| Crystal | System | Method | Remark | Core-level Hf 4f7/2 binding-energy shift (relative to the substrate's own line) [eV] | Initial-state part of the Hf 4f7/2 shift (relative to the substrate's own line) [eV] | Final-state (screening) part of the Hf 4f7/2 shift (relative to the substrate's own line) [eV] |
|---|---|---|---|---|---|---|
| hydroxylated monoclinic HfO₂(1̄11) surface (2.3 terminal OH/nm², 2.3 bridging OH/nm²) | surface Hf atom (bonded to 6 O, and to O of the adsorbate; 1.6 Å below the adsorbate-free surface's top heavy atom) beside the adsorbed product of the step O-H* + O-AlMe(OiPr)* → (O)2Al(OiPr)* + CH4 (earlier: AlMe2(OiPr) monomer binds at O-H and loses Me as CH4), coverage 0.76 per nm² | r2SCAN ΔSCF on r2SCAN+rVV10 geometries | its lab check passed, but had no case like this; the product may have lower forms; less sure for a transition metal in a compound | 0.25 | 0.20 | 0.05 |